| formula | space group | method | remark | result |
|---|---|---|---|---|
| orthorhombic TaCu3S2Te2 | Cmm2 | r²SCAN | - | hole effective mass (harmonic mean over directions) 0.471 m0 |
| tetragonal ordered In0.2Al0.8N | I-4 | r²SCAN | doubtful | hole effective mass (harmonic mean over directions) 0.656 m0 |
| monoclinic ordered PbSe0.2Te0.8 | C2/m | PBEsol | doubtful | hole effective mass (harmonic mean over directions) 0.107 m0 |
| rhombohedral ZnCaAsI | R-3m | rVV10 | - | hole effective mass (harmonic mean over directions) 0.266 m0; Voigt–Reuss–Hill shear modulus 15.70 GPa; isotropic Young's modulus in the Voigt–Reuss–Hill (VRH) scheme 40.12 GPa; elastic modulus C11 69.55 GPa; elastic modulus C12 20.51 GPa |
| hexagonal HfK2H6 | P-62m | BLYP | - | hole effective mass (harmonic mean over directions) 2.584 m0; Voigt–Reuss–Hill shear modulus 21.97 GPa; isotropic Young's modulus in the Voigt–Reuss–Hill (VRH) scheme 54.51 GPa; elastic modulus C11 63.63 GPa; elastic modulus C12 20.95 GPa |
| tetragonal Li2AuPSe4 | I-42m | HSE06 | - | hole effective mass (harmonic mean over directions) 0.964 m0 |
| RbPtO6I | P312 | PBEsol | doubtful: two programs disagree under PBEsol | hole effective mass (harmonic mean over directions) 6.321 m0 |
| LiCuZnSnS2Se2 | P1 | mBJ | - | hole effective mass (harmonic mean over directions) 0.851 m0 |
| triclinic GaAsSSe3 | P1 | r²SCAN | doubtful | hole effective mass (harmonic mean over directions) 0.824 m0 |
| rhombohedral TiSiC2 | R3m | PBEsol | - | hole effective mass (harmonic mean over directions) 1.370 m0; Voigt–Reuss–Hill shear modulus 64.44 GPa; isotropic Young's modulus in the Voigt–Reuss–Hill (VRH) scheme 173.6 GPa; elastic modulus C11 348.7 GPa; elastic modulus C12 112.8 GPa |
| CsLiZnS2 | C2/c | r²SCAN | - | hole effective mass (harmonic mean over directions) 0.742 m0; highest phonon frequency at q = 0 for the cell used in the calculation 340.4 cm-1 |
| rhombohedral Sc2S2Se | R-3m | vdW-DF-cx | - | hole effective mass (harmonic mean over directions) 0.491 m0 |
| trigonal SrLi2O2 | P-3m1 | mBEEF | - | hole effective mass (harmonic mean over directions) 1.168 m0 |
| trigonal GaB2P2Sb | P3m1 | r²SCAN | - | hole effective mass (harmonic mean over directions) 0.229 m0 |
| rhombohedral CdPbNa2Cl6 | R3 | PBEsol | - | hole effective mass (harmonic mean over directions) 1.581 m0; Voigt–Reuss–Hill shear modulus 9.35 GPa; isotropic Young's modulus in the Voigt–Reuss–Hill (VRH) scheme 25.21 GPa; elastic modulus C11 39.52 GPa; elastic modulus C12 22.04 GPa |
| Ti2Ni2GeSi | R3m | r²SCAN | - | hole effective mass (harmonic mean over directions) 0.933 m0 |
| monoclinic ordered Cs0.5K0.5SbO2 | C2 | OFR2 | doubtful: it relaxed to a cell whose proportions differ from the given one's by over 8% | hole effective mass (harmonic mean over directions) 2.546 m0 |
| rhombohedral ordered In2Si1.5Ge0.5O7 | R-3m | r²SCAN | - | hole effective mass (harmonic mean over directions) 3.076 m0; highest phonon frequency at q = 0 for the cell used in the calculation 861.1 cm-1; mixing energy relative to In2Si2O7 and In2Ge2O7 in the Fd-3m structure -2.037 meV per atom |
| LiKMoSe4 | I-4 | PBEsol | doubtful | hole effective mass (harmonic mean over directions) 4.238 m0 |
| Li2ZnCdIn2Se6 | P1 | r²SCAN | - | hole effective mass (harmonic mean over directions) 0.482 m0; highest phonon frequency at q = 0 for the cell used in the calculation 384.2 cm-1; mixing energy relative to LiCdInSe3 and LiZnInSe3 in the Cm structure 1.455 meV per atom |
| rhombohedral Al4BNP4 | R3m | PBEsol | - | hole effective mass (harmonic mean over directions) 0.391 m0 |
| monoclinic CuScSSe | C2/m | N12 | - | hole effective mass (harmonic mean over directions) 0.344 m0 |
| MgBeGe2As4 | I-4 | BEEF-vdW | - | hole effective mass (harmonic mean over directions) 0.149 m0 |
| rhombohedral ScSb3SeTe5 | R3m | PBEsol | - | hole effective mass (harmonic mean over directions) 0.225 m0 |
| cubic InIrZrMg | F-43m | LDA | - | hole effective mass (harmonic mean over directions) 0.555 m0; Voigt–Reuss–Hill shear modulus 54.63 GPa; isotropic Young's modulus in the Voigt–Reuss–Hill (VRH) scheme 146.3 GPa; elastic modulus C11 179.0 GPa; elastic modulus C12 137.8 GPa |
| rhombohedral ScFrSe2 | R-3m | PBEsol | - | hole effective mass (harmonic mean over directions) 0.374 m0; Voigt–Reuss–Hill shear modulus 25.66 GPa; isotropic Young's modulus in the Voigt–Reuss–Hill (VRH) scheme 64.07 GPa; elastic modulus C11 73.80 GPa; elastic modulus C12 21.82 GPa |
| tetragonal ordered Ga0.2Al0.8As0.8Sb0.2 | I-4m2 | mBEEF | - | hole effective mass (harmonic mean over directions) 0.245 m0 |
| orthorhombic ordered In0.2Ga0.2Al0.6P | Imm2 | r2SCAN+D3(BJ)-ATM | - | hole effective mass (harmonic mean over directions) 0.323 m0 |
| MgCdZnMoO6 | R3 | EV93 | - | hole effective mass (harmonic mean over directions) 2.045 m0 |
| CaZn7O8 | P3m1 | r²SCAN | - | hole effective mass (harmonic mean over directions) 0.737 m0 |
| CsNa2LaCl6 | R3 | SCAN+rVV10 | doubtful | hole effective mass (harmonic mean over directions) 2.810 m0 |
| tetragonal VBi2SbO8 | I-4 | r2SCAN+D3(BJ) | - | hole effective mass (harmonic mean over directions) 1.258 m0; highest phonon frequency at q = 0 for the cell used in the calculation 797.3 cm-1 |